crystal, symmetry, theory, result
HgSn7, P6/mmm, r2SCAN, formation energy 0.1 eV/atom
galenobismutite (PbBi2S4), -, r2SCAN, formation energy -0.5 eV/atom
CaZn5, P6/mmm, PBEsol, phonon-limited resistivity at 300 K along the best direction 9.46 μΩ cm; ratio of the highest to the lowest resistivity by direction 1.47; resistivity at 300 K of a square wire 8 nm wide 17.4 μΩ cm
ScNi2GaAl4, I4/mmm, r2SCAN, density 4.87 g/cm³; energy above competing phases 40 meV/atom; cohesive energy 4.41 eV/atom; states at Fermi level 0.34 per eV per atom
LiBeSb, F-43m, r2SCAN, density 4.49 g/cm³; energy above competing phases -7 meV/atom; cohesive energy 2.98 eV/atom
ZrOsTe, F-43m, r2SCAN, volume 21 Å³/atom
Tl4V2O7, R-3m, r2SCAN, mean hole mass within the layers 0.48 mₑ
ScWO3F3, R3, G0W0 from r2SCAN (with r2SCAN's spin-orbit coupling added), calculated least direct gap by G0W0 with spin-orbit coupling 6.51 eV; calculated excess of the least direct gap over the band gap by G0W0 with spin-orbit coupling 0.03 eV